DFT results

initially bare cubic TaN(100), then modified (added Cl: 1.3 per nm²), recoil ejection of Cl from the surface, T = 0 K, cell area A = 0.77 nm², E_recoil = 4.672 eV, outward and ⊥ surface, outermost Cl bound to 1 surface Ta, single trajectory by r2SCAN molecular dynamics (remark: the fragment may still share charge with the slab where its flight was stopped) -> potential energy gained by the system at time 10.37 fs 0.70 eV, potential energy gained by the system at time 22.63 fs 1.65 eV, potential energy gained by the system at time 36.84 fs 2.41 eV, potential energy gained by the system at time 50.3 fs 2.84 eV, potential energy gained by the system at time 67.14 fs 3.09 eV
(101) face of alpha-cristobalite SiO2 carrying 4.9 hydroxyls per square nanometre as single silanols, O atom (in BrHOSb; bonded to H and Sb; accepting an H bond from O, donating an H bond to O) of the adsorbed product of the step O-SbBr2* + H2O → O-SbBr(OH)* + HBr (earlier: SbBr3 binds at O-H and loses Br as HBr), surface coverage 0.61 nm⁻² by r2SCAN+rVV10 (remark: the product may have lower forms) -> r(O-H) 0.98 Å, r(O-Sb) 1.94 Å, d(H···A) of the H-bond accepted from O 1.83 Å, H···O distance as donor D in D–H···O 1.87 Å, z − z(top heavy atom of the adsorbate-free surface) 1.5 Å